Computed values

Crystal; Functional; Remark; Diffusion barrier of the Ag_RhV_Rh pair along [001] [eV]; Diffusion barrier of the Ag_RhV_Rh pair along [1-20] [eV]; Diffusion barrier of the Ag interstitial or interstitialcy along [001] [eV]; Diffusion barrier of the Ag interstitial or interstitialcy along [1-20] [eV]
silver diffusion along the Σ5 (210)[001] symmetric tilt grain boundary in fcc rhodium; DFT (r2SCAN); this method missed its lab check; 1.67; 1.86; 1.54; 2.09